First-principles data

| Crystal | System | Functional | Remark | log10 of the ratio of the uptake rate on Ru(0001) to that on HfO$_{2}$ at 150 °C | log10 of the ratio of the uptake rate on Ru(0001) to that on HfO$_{2}$ at 250 °C | log10 of the ratio of the uptake rate on Ru(0001) to that on HfO$_{2}$ at 350 °C |
|---|---|---|---|---|---|---|
| clean Ru(0001) surface versus an a-HfO$_{2}$ surface with 6.7 OH groups per nm² | initial uptake of (cyclopentadienyl)trimethoxohafnium with no inhibitor, p$_{precursor}$ = 10 Pa | transition-state theory on rev-vdW-DF2//r2SCAN+rVV10 (no better than guessing on published processes) | this method missed its lab check on sticking probabilities; first steps on ideal surfaces, not a film's selectivity; one patch of a glass that a learned potential made; this approach missed its lab check on selectivity; uptake on HfO2 may be too high; uptake on Ru(0001) may be too high | 0.0 | 0.0 | 0.1 |